Task: estimate the r²SCAN+rVV10 result for P-6m2 InSe(0001) on I41/amd ScVO4(100).
Answer: work of separation W$_{sep}$ 0.252 J/m², closest atomic contact across the interface 3.17 Å and interface dipole potential 0.0761 eV